With PET-OMat-S (machine-learned potential), we obtain for monoclinic PtNiCu2 [#12] (at 1.5 GPa) (remark: without LO-TO splitting) a highest phonon wavenumber at q = 0 (without LO–TO splitting) of 257 cm⁻¹.